## Rb2PdAgF6 (I4/mmm, No. 139), uniaxially strained by -1% along [001]
DFT (r2SCAN) results
cell volume per atom: 16.3 A^3/atom

## CsNO (Amm2, No. 38)
DFT (PBEsol) results
cell volume per atom: 20.0 A^3/atom